Computed values

bcc Mo symmetric tilt Σ9 (221)/[1-10] GB with In solute, one solute per 0.89 nm² of boundary area | RPBE (remark: only its sign in r2SCAN was checked against measurements) | Rice-Wang change in the work of separation per solute atom (negative if embrittling) (solute left where the cleavage finds it) -0.96 eV
C at the Σ7(111) twist GB in fcc Cu, one solute per 1.16 nm² of boundary area | PBEsol (remark: only its sign in r2SCAN was checked against measurements) | Rice-Wang change in the work of separation per solute atom (negative if embrittling) (solute left where the cleavage finds it) 0.81 eV